Calculations on Ba2Pd4AgIn3 (space group P-4m2) with r²SCAN yield a shortest Pd–In bond length of 2.69 Å, a shortest Pd–Ag bond length of 2.77 Å and a shortest Ba–Pd bond length of 3.56 Å. With r²SCAN, we obtain for Sc3Hf3MnTe2 (space group P-62m) a net magnetization of 0.35 μ_B/atom.